DFT results

a-SiO<sub>2</sub> (4.1 OH/nm²), reaction O-H* + SiH3Cl → O-SiH3* + HCl (first ligand exchange), 1.45 nm² cell | HSE06-D3(BJ)//r2SCAN+rVV10 with a ωB97M-V cluster correction (remark: r2SCAN+rVV10 missed its lab check on barriers; one patch of a glass that a learned potential made) | reaction barrier with respect to the adsorbed initial state 1.09 eV | barrier height measured from the separated reactants 0.46 eV | activation barrier for the reverse reaction, starting from the adsorbed products 1.06 eV | largest energy rise from any state to any later state along the reaction coordinate, including product desorption 1.09 eV
germanium (100) surface in the 2×1 reconstruction with one hydrogen atom at each end of every dimer, etch step (*Ge)2(*GeH)GeBr + HCl(g) → (*Ge)2GeBrCl + *GeH2 (HCl breaking the Ge-Ge dimer bond), 1.28 nm² cell | HSE06-D3(BJ)//r2SCAN+rVV10 with a ωB97M-V cluster correction (remark: r2SCAN+rVV10 missed its lab check on barriers; a lower path may exist) | activation energy E<sub>a</sub> with respect to the adsorbed reactant state 1.75 eV | energy of the transition state with respect to the infinitely separated reactants 1.52 eV | reverse barrier 1.47 eV
(111)-oriented silicon with H termination (1 H per surface Si), reaction Si-H* + Ta(NMe2)5 → Si-Ta(NMe2)4* + HNMe2 (ligand exchange on a hydrogen-ended surface), 1.15 nm² cell | rev-vdW-DF2//r2SCAN+rVV10 (remark: not checked against measurements; a higher saddle may lie on the way) | reaction barrier with respect to the adsorbed initial state 1.20 eV | barrier height measured from the separated reactants 0.56 eV | reverse E<sub>a</sub>, largest rise from a local minimum to a saddle along the reverse path 0.54 eV | largest energy rise from any state to any later state along the reaction coordinate, including product desorption 1.20 eV